Calculated properties

Within DFT (r2SCAN), an O atom (bonded to 3 In; 2.68 Å from the defect) at an O vacancy holding two H (charge 0; as two H on metals; the missing O was bonded to 4 In; nearest metals In at 2.1 Å, In at 2.2 Å, In at 2.3 Å, In at 2.3 Å and In at 3.4 Å) in a-In–Ga–Zn–O with cation ratio In:Ga:Zn = 10:1:1 (remark: such values missed their lab check; a learned potential made the glass; the sign means little, as η is near 1) is found to have a ¹⁷O NMR quadrupolar coupling parameter C_Q of -4.50 MHz and a quadrupolar asymmetry of 0.99.
the MoCl4···Si2H6 precursor complex on the gas-phase oxidative-addition pathway to Mo(SiH3)2Cl4 (spin multiplicity 3) was studied in ωB97M-V//ωB97X-D3(BJ) (remark: not checked against measurements), where its relative enthalpy ΔH at 298 K (isolated reactants taken as zero) equals -14.1 kJ/mol.
the reaction Ru(cyclo[C(CH(CH3)2)CHCHC(CH2)CHCH])(chd)* → Ru(chd)* + cyclo[C(CH(CH3)2)CHCHC(CH2)CHCH]* on Ru(0001) (chd: 1,3-cyclohexadiene) was studied in harmonic transition-state theory on r2SCAN+rVV10//rev-vdW-DF2 (remark: the same calculation in rev-vdW-DF2 missed its lab check on barriers), where its log10 of the forward rate constant in s⁻¹ at 200 °C equals 3.2, its log10 of the forward rate constant in s⁻¹ at 300 °C equals 4.9, its log10 of the forward rate constant in s⁻¹ at 400 °C equals 6.1 and its log10 of the site-normalized backward rate constant in s⁻¹ at unit coverages, 300 °C equals 2.2.
Within r2SCAN+rVV10, the reaction O-H* + Mo(PhEt)2 → O-Mo(PhEt)(PhEt·H)* (Mo(PhEt)2 = bis(ethylbenzene)molybdenum) at a full inhibitor layer of acetic acid (bound by AcOH + OH* → C2H3O2* + H2O; 3.4 per nm²), less one molecule per cell, on amorphous SiO2 with 4.1 OH per nm² (1.45 nm² cell) (remark: not checked against measurements; an unconfirmed saddle; one patch of a glass that a learned potential made; the slab has a lower form) is found to have a TS energy relative to separated reactants of 1.39 eV and a shift of the transition-state energy by the inhibitor, inhibited less uninhibited surface, each at its best site of 1.49 eV.
Within LDA on r2SCAN+rVV10 geometries, a vacancy of O at the 180° domain wall on (010) in polar orthorhombic (Pca21) Hf0.5Zr0.5O2 (with the tetragonal pattern reversed and the polar layers in register, which is locally Pbca, cations ordered in planes that alternate along c, at +1% biaxial strain across the polar axis, charge 0, defect at (0.25, 0.75, 0.25) of the non-polar parent's cell, 3-fold O site, one defect per 53 Å² of wall) (remark: not checked against measurements) is found to have a defect binding energy at the domain wall, where positive values favor binding of 0.020 eV and an abs(ΔE) between the two domains of 0.001 eV.
Within PBEsol on r2SCAN geometries, substitutional Tl on the Al site at the (11-20) prismatic stacking fault in hexagonal aluminium nitride (AlN) [P63mc, #186] (shift vector 1/2[1-101], supercell charge 0) (remark: not checked against measurements) is found to have an E_seg at the site nearest the fault plane, negative for binding of -0.424 eV.
Within r2SCAN on PBEsol geometries, substitutional Ti on the Mo site at the 1/2⟨111⟩ edge dislocation in cubic molybdenum (Mo) [Im-3m, #229] (b = 1/2⟨111⟩, ξ ∥ ⟨112⟩, (110) glide plane, defect repeated periodically every 7.7 Å along the line) (remark: this method missed its lab check in other metals) is found to have a dislocation binding energy E_b (E_b > 0 means attraction) of 0.14 eV.
a slab model of the cubic ZrO2 (111) surface (Fm-3m, free-standing, 5 cation layers) (at +1.5% biaxial strain, bare, held to its symmetry) was studied in one-shot HSE06 on r2SCAN+rVV10 orbitals and geometries (remark: not checked against measurements; keeps its phase only while its symmetry is held), where its surface energy σ (mean of both faces, relative to the equally strained crystal) equals 1.1 J m⁻² and its excess energy over the strain-free bulk monoclinic polymorph (P21/c) equals 509.9 meV per cation.
Within LAK + Boltzmann transport with a constant mean free path, tetragonal Mg2Ga5 [I4/mmm, #139] (crystal structure from r2SCAN) (remark: the same calculation in r2SCAN missed its lab check; a component's sign depends on the scattering that is assumed) is found to have a weak-field ordinary Hall coefficient at 295 K with the magnetic field along the a axis of 4.57 ×10⁻¹⁰ m³/C, a low-field ordinary Hall coefficient R_H at 295 K for B ∥ c of -0.184 ×10⁻¹⁰ m³/C and a low-field ordinary Hall constant at 295 K, averaged over field directions (positive if hole-like) of 2.98 ×10⁻¹⁰ m³/C.
dissociative electron capture by WO2(NH2)2 in the gas phase giving WO2(NH2) + NH2⁻ was studied in CCSD(T)//ωB97X-D3(BJ) (remark: not checked against measurements), where its thermochemical reaction threshold ΔE(0 K) equals 3.55 eV.
Within HSE06 on r2SCAN geometries, an O atom (bonded to 2 Ga and 1 Zn at 1.84 to 2.01 Å) in a-In–Ga–Zn–O with cation ratio In:Ga:Zn = 1:1:2 (defect-free quenched configuration #4) (remark: such values missed their lab check; a learned potential made the glass) is found to have a ¹⁷O NMR quadrupolar coupling parameter C_Q of 3.95 MHz.
gas-phase H⁺ formation via e⁻ + CH3CF=CH2 → H⁺ + CH3CFCH + 2e⁻ (parent molecule: 2-fluoropropene) was studied in PBE0-D3(BJ)//ωB97X-D3(BJ), where its thermochemical reaction threshold ΔE(0 K) equals 18.40 eV.
Within hybrid DFT (HSE06), tungsten on the gallium site in monoclinic gallia (at the 4i position with 6 O nearest neighbours at 2.00 Å on average) is found to have a highest stable charge state of 3 e and a lowest stable defect charge state of 0.00 e.
Within ωB97X-D3(BJ), gaseous RuFCl⁻ (quartet, anion of: chlorofluororuthenium) is found to have a zero point energy (ZPE) of 0.064 eV.
Within ωB97X-D3(BJ), gaseous SF5 (name: sulfur pentafluoride) is found to have a zero point energy (ZPE) of 0.423 eV, a harmonic wavenumber of the lowest-frequency vibration of 236 cm^-1 and a maximum harmonic vibrational wavenumber of 904 cm^-1.
Within harmonic transition-state theory on rev-vdW-DF2, the dissociation of adsorbed SiH3OH into adsorbed SiH2OH and H on W(110) (remark: this method missed its lab check on barriers; it probably has a faster way to split) is found to have a log10 of the forward rate constant in s⁻¹ at 200 °C of 12.9, a log10 of the forward rate constant in s⁻¹ at 300 °C of 13.0, a log10 of the forward rate constant in s⁻¹ at 400 °C of 13.0, a log10 of the site-normalized backward rate constant in s⁻¹ at unit coverages, 300 °C of 9.6 and a log10 of the fraction of gas-phase collisions with the surface that lead to reaction at 300 °C of 0.0.
an M-phase (P21/c) Hf0.5Zr0.5O2 (001) film with 2 layers of metal ions and vacuum on both sides (layered Hf/Zr ordering, 2 adsorbed H2O per face, 27 Å² surface cell) was studied in one-shot HSE06 on r2SCAN+rVV10 orbitals and geometries (remark: not checked against measurements; sensitive to the arrangement of H; the k-mesh can miss a band edge), where its IE (higher-E_vac face) equals 7.35 eV, its E_vac − E_VBM at the surface with the lower E_vac equals 7.10 eV, its electron affinity χ on the side with the higher vacuum level equals 1.56 eV, its electron affinity E_ea of the termination with the lower vacuum energy equals 1.32 eV and its theoretical bandgap energy (counting any surface states) equals 5.8 eV.
Within rev-vdW-DF2//r2SCAN+rVV10, the reaction Sn* + 4 F* + Al(CH3)3(g) → Sn vacancy + SnF3(CH3)(g) + AlF(CH3)2(g) at a top Sn atom (originally bonded to 6 F) on (001) surface of SnF4 (1.65 nm² surface cell) (remark: r2SCAN+rVV10 missed its lab check on which materials etch) is found to have an overall reaction energy, normalized per atom removed of 1.39 eV.
the gas-phase dissociation Ru(CO)3(PMe3)⁺ → Ru(CO)3 + PMe3⁺ was studied in ωB97M-V//ωB97X-D3(BJ) (remark: not checked against measurements), where its 0 K dissociation energy equals 3.59 eV.
An In atom (bonded to 5 O; 3.15 Å from the defect) at an O vacancy holding one H (charge -1; as H on metal; the missing O was bonded to 3 In; nearest metals In at 1.9 Å, In at 2.0 Å, In at 2.4 Å, In at 2.7 Å and Zn at 4.0 Å) in amorphous ternary oxide containing indium and zinc in a mole ratio of 5 to 1 was studied in DFT (r2SCAN) (remark: not checked against measurements; a learned potential made the glass; the structure isn't a minimum in HSE06; it may ionize in a larger cell; metals trap two of the electrons, and in HSE06 such forms are almost never as stable as charge +1; without the cell's charged background, about 0.2 eV higher per unit of positive charge; with the core hole its sign may differ), where its initial-state ΔBE(In 1s) vs. the In mean in the defect-free film equals -0.06 eV and its initial-state In 1s core-level shift (CLS) from the same atom's binding energy in the pristine structure equals 0.03 eV.
Within transition-state theory on r2SCAN+rVV10, the reaction OH* + Hacac → acac* + H2O (Hacac = acetylacetone (enol)) on amorphous HfO2 with 6.7 OH per nm² (1.19 nm² cell, gas at 10 Pa) (remark: this method missed its lab check on sticking probabilities; one patch of a glass that a learned potential made) is found to have a log10(r_net / s⁻¹) per site at 150 °C, competing reactions neglected of 4.4, a log10(r_net / s⁻¹) per site at 250 °C, competing reactions neglected of 4.4, a log10(r_net / s⁻¹) per site at 350 °C, competing reactions neglected of 4.3 and a log10(r_net / s⁻¹) per site at 450 °C, competing reactions neglected of 4.3.
Within HSE06 on r2SCAN geometries, an O atom (bonded to 4 Zn; 3.29 Å from the defect) at an O vacancy (charge +2; the missing O was bonded to 4 Zn; nearest metals Zn at 2.4 Å, Zn at 2.5 Å, Zn at 2.5 Å, Zn at 2.6 Å and Zn at 2.8 Å) in amorphous In-Zn oxide (In:Zn = 1:3) (remark: such values missed their lab check; a learned potential made the glass; the sign means little, as η is near 1) is found to have a ¹⁷O NMR quadrupolar coupling parameter C_Q of 2.14 MHz.
Within CCSD(T)//PBE0-D3(BJ), the gas-phase reaction BMe2(dmae) → BMe2 + dmae (dmae: 2-dimethylaminoethoxo) (remark: not checked against measurements) is found to have an enthalpy of bond dissociation at 298 K of 597.4 kJ/mol.
A Ga atom (bonded to 4 O; to 5 O without the defect; 2.78 Å from the defect) at interstitial H (charge -1; as a hydroxyl; nearest metals Ga at 2.4 Å, Zn at 2.7 Å, Ga at 2.8 Å, Zn at 2.8 Å and Zn at 3.0 Å) in a-In–Ga–Zn–O with cation ratio In:Ga:Zn = 3:1:1 was studied in DFT (r2SCAN) (remark: not checked against measurements; a learned potential made the glass; it may ionize in a larger cell; metals trap two of the electrons, and in HSE06 such forms are almost never as stable as charge +1; includes a lasting rearrangement of the glass; without the cell's charged background, about 0.2 eV higher per unit of positive charge; with the core hole its sign may differ), where its initial-state ΔBE(Ga 1s) vs. the Ga mean in the defect-free film equals 0.03 eV and its initial-state Ga 1s core-level shift (CLS) from the same atom's binding energy in the pristine structure equals 0.01 eV.
An O atom (bonded to 1 In, 1 Ga and 1 Zn; to 1 In, 2 Ga and 1 Zn without the defect; 2.70 Å from the defect) at interstitial H (charge -1; as H on metal; nearest metals Ga at 1.6 Å, Zn at 1.7 Å, In at 2.9 Å, Zn at 3.0 Å and Zn at 3.5 Å) in InGaZnO4 (amorphous) was studied in LAK on r2SCAN geometries (remark: such values missed their lab check; a learned potential made the glass; usually not the lowest form at this charge; includes a lasting rearrangement of the glass), where its ¹⁷O NMR quadrupolar coupling parameter C_Q equals 3.78 MHz.
The complex formed by a nitrogen vacancy and germanium on the silicon site in beta-trisilicon tetranitride (charge -3, on the N site with 3 Si at 1.73 to 1.74 Å, atom: Si with 3 N at 1.76 to 1.81 Å and 1 Ge at 2.36 Å, 1.7 Å from the defect) was studied in PBEsol ΔSCF on r2SCAN geometries (remark: such values missed their lab check; the frozen core may make Si's shifts 10 to 20% too large), where its binding-energy shift of the Si 2p photoemission peak from its position in the defect-free material equals -2.89 eV.
Within PBEsol on r2SCAN+rVV10 geometries, substitutional silicon at the Hf site in the 180° polarization domain wall lying on (010) in Pca2_1 HfO2 (defect of charge 0 at (0, 0, 0) in paraelectric parent coordinates, one per 53 Å² of wall, tetragonal pattern unreversed, polar layers unshifted, oxygen staying within its cation tetrahedron as the wall advances) (remark: not checked against measurements; the wall slides freely from some places) is found to have a maximum cumulative energy rise as the domain wall passes the defect, easier direction of 1.008 eV and an overall energy barrier for the domain wall to pass the defect, harder direction of 1.009 eV.
Within r2SCAN with HSE06 band edges, Er on Al's site in CuAu-ordered GaAlAs2 [P-4m2] (an ordered alloy) is found to have an only thermodynamically stable charge state of 0.00 e.
Within rev-vdW-DF2//r2SCAN+rVV10, the reaction SiH2(g) → SiH2* (addition to dangling bonds; the Si atom bridges the two sites) at the two atoms of the upper terrace's last dimer (bare Si and bare Si) on stepped silicon (001)-(2×1) surface, rebonded SB edge structure, all other surface sites capped by H (4.73 nm² surface cell) (remark: not checked against measurements; a structure isn't fully relaxed) is found to have a product energy referenced to the separated reactants of -3.43 eV.
Within rev-vdW-DF2, adsorbed CH2 on Al-terminated θ-CuAl2(001) is found to have a minimum adsorbate–surface C–Al distance of 1.99 angstrom and a length of the C–H bond in the adsorbed state of 1.10 angstrom.
a Ge DB backed by three Ge atoms near the Ge(001)/GeO2 interface (1.5 Å into the Ge from interface 2, total charge 0, reaction: Ge• + HF → Ge-F + H) was studied in RPBE (remark: one path at one site in one model; the released atom ends up bonded, not free; more than one step, with one saddle converged; the reactants have a lower arrangement; not checked against measurements), where its forward barrier height equals 1.37 eV.
the 180° domain boundary on (11-20) in wurtzite Al0.833Sc0.083Y0.083N (armchair inversion domain boundary, single random configuration of 240 sites) was studied in LDA on r2SCAN+rVV10 geometries (remark: not checked against measurements), where its domain wall energy equals 250 mJ/m² and its mean energy barrier for one-step propagation of a planar domain wall equals 223 mJ/m².